Simulation summary

crystal  space group  system  theory  density of states within about 0.2 eV of the Fermi level [states/eV per atom]
Sr₂CuPd₃P₄  No. 115  cell parameters taken from Sr₂CuNi₃P₄  WC  0.320